Bi3O2Se3 (I4/mmm), vacancy on the oxygen sublattice (V_O) by the study of a defect in DD-RSH-CAM (with r2SCAN+rVV10's lattice and size correction) → distance of the deepest V_O defect level from a band edge, calculated with DD-RSH-CAM 0.02 eV, donor ionisation energy EC − ED calculated with DD-RSH-CAM 0.02 eV